α-cristobalite SiO2(101) with 4.9 single silanols per nm², reaction O-SiMe2(NMe2)* + N2O → O-SiMe(NMe2)(OMe)* + N2 (oxidant's insertion; following O-H* + SiMe2(NMe2)2 → O-SiMe2(NMe2)* + HNMe2; the grafted Si is bonded to one O of the surface), 1.63 nm² cell / r2SCAN+rVV10 / length of the new Si-O bond in the product 1.63 Å / length of the new C-O bond in the product 1.42 Å